Calculated properties

r2SCAN+U predicts that CoFeVO₅ (cobalt iron vanadium oxide) (Pnma, orthorhombic) has a shear modulus μ of 41 GPa and a Young's modulus of 109 GPa.

r2SCAN+DMFT at 600 K gives Li₄Mn₃Nb₂Ni₃O₁₆ (P1, triclinic) (double counting: following, bands: r2scan, kelvin: 600) a magnetic-ion character at the poorer band edge in DMFT, set to 0 if gapless or if a wide band determines the gap of 38 %.

r2SCAN+rVV10 predicts that Sc₂SeTe₂ (C2/m, monoclinic) has a formation energy from the elements of -1.61 eV/atom.

r²SCAN gives YNiIr intermetallic (Imma, orthorhombic) a net magnetization of 0.00 μB per atom.

r²SCAN gives Ta₂Co₉Si (tantalum cobalt silicide) (P3̄m1, trigonal) a bulk modulus K of 233 GPa.

r²SCAN predicts that La₅Fe₂Ga intermetallic (I4/mcm, tetragonal) has a bulk modulus K of 41 GPa.

r²SCAN predicts that NaFe₂O₅ (sodium iron oxide) (Cmcm, orthorhombic) has a net magnetization of 0.00 μB per atom.

r2SCAN+U gives CuCo₃O₄ (copper cobalt oxide) (P3̄m1, trigonal) a ρ of 6.07 g/cm3, an energy relative to competing phases of 73 meV atom⁻¹ and a Fermi-level density of states of 0.31 per eV per atom.

r2SCAN+U predicts that Al₃VO₆ (aluminum vanadium oxide) (R3, rhombohedral) has a net magnetization of 0.00 μB per atom.

r²SCAN gives Mn3Ni2Be20Al5 (I-4m2) a bulk modulus K of 132 GPa.

HSE gives CsBiMn₄Te₃ (cesium bismuth manganese telluride) (Amm2, orthorhombic) a calculated band gap of 1.72 eV.

r²SCAN gives MgVO₂ (magnesium vanadium oxide) (I4₁/amd, tetragonal) a formation energy from the elements of -2.59 eV/atom.

r²SCAN gives Sc2Cr3S12 (P321) an energy lowering from the most stable collinear to a spiral spin structure of 0.0 meV per magnetic atom, a spin-spiral rotation angle per unit length of 0 ° per nm and a departure from collinearity between the closest mutually rotated neighbouring moments in the spiral of 0.00 °.

r2SCAN+U predicts that Sr₃NiO₅ (strontium nickel oxide) (P1̄, triclinic) has a ρ of 5.36 g/cm3 and an energy relative to competing phases of 21 meV atom⁻¹.

r²SCAN gives Nb4Mn5Ge3 (C2/m) a bulk modulus K of 137 GPa.

r2SCAN+rVV10 gives Pa₂SbTe (P6₃/mmc, hexagonal) a formation energy from the elements of -0.64 eV/atom.

r²SCAN gives the (311) surface plane of CuMn₄GaSe₈ (copper manganese gallium selenide) (F4̄3m, cubic) a γ_surf of 0.47 J/m2.

r²SCAN predicts that CN₂V₃ (P6₃/mmc, hexagonal) has a ρ of 6.10 g/cm3, an energy relative to competing phases of 58 meV atom⁻¹, an atomisation energy per atom of 6.25 eV/atom and a Fermi-level density of states of 0.28 per eV per atom.

r2SCAN+rVV10 gives AgBiCdSnSr₂(011̄2) (P3m1, trigonal) a γ_surf of 0.83 J/m2.

r²SCAN predicts that magnesium aluminate (MgAl₂O₄) (I4̄2d, tetragonal) has a shear modulus μ of 58 GPa and a Young's modulus of 153 GPa. When MgAl2O4 (Fd-3m) is measured, the shear modulus is 108 GPa. When MgAl2O4 (spinel, Fd-3m) is measured, the Young's modulus is 240 GPa (ceramic, sintered, 3-10% porosity).

r²SCAN gives zinc silicate (Zn₂SiO₄) (I4/mmm, tetragonal) (spin-restricted) a calculated band gap of 2.35 eV. In experiments on Zn2SiO4 (willemite, R-3), the band gap is 5.4 eV.

r²SCAN gives LaSc₃Si₃ (lanthanum scandium silicide) (R3c, rhombohedral) a net magnetization of 0.00 μB per atom.

r2SCAN+rVV10 gives As₄Ga₅P (C222₁, orthorhombic) a formation energy from the elements of -0.45 eV/atom.

r²SCAN predicts that Be2ZrTiO6 (R-3) has a net magnetization of 0.00 μB per atom.